Simulation summary

cubic LiRuZn2 [Fm-3m, No. 225], neutral point defect V_Zn, 32-atom cell, μi = μi(pure element)
functional: PBEsol
remark: doubtful: it includes the strain energy of another functional's geometry
E_form: 2.58 eV